At the r²SCAN on HSE06 geometries level, the carbon-carbon pair (C_{N}–C_{N}) in beta-Si3N4 (P63/m) (charge -1, spin 1/2, on the N site with 3 Si at a mean 1.73 Å and the N site with 3 Si at a mean 1.73 Å, about C3h symmetry, nucleus: N with 3 Si at 1.70 to 1.74 Å, 2.89 Å from the atom with the most spin, mean of 3 alike) (remark: this charge is never the stable one) shows a ¹⁴N quadrupole coupling constant e²qQ/h of -2.11 MHz and an atomic spin population (Voronoi partitioning) of 0.002 electrons.